First-principles data

compound	symmetry	functional	result
trigonal C3 Hf8 N3 Zn2	P-3m1	r2SCAN	zinc electric field gradient (V<sub>zz</sub>) -11.3 ×10²¹ V/m²; quadrupole asymmetry parameter for zinc 0.00; magnitude of C<sub>Q</sub>(Zn) 33.3 MHz; highest NQR transition frequency for Zn 10.0 MHz
monoclinic Au8 Ga1 Sb2	C2/m	r2SCAN	colour parameter L* 86; CIELAB a* 0.00; CIE 1976 b* coordinate 4; chroma (C*<sub>ab</sub>) 4
monoclinic H<sub>6</sub>TeO<sub>6</sub>	-	r2SCAN with spin–orbit coupling	spin splitting of the valence band 0.00 meV; valence-band linear Rashba/Dresselhaus spin-splitting coefficient 0.00 eV Å; SOC-induced conduction-band spin splitting 0.00 meV; conduction-band spin-splitting coefficient α 0.00 eV Å
Ag6CuF12	P-1	r2SCAN+U	average partial charge on silver by Bader partitioning 1.12 e; average partial charge on copper by Bader partitioning 1.49 e; average partial charge on fluorine by Bader partitioning -0.69 e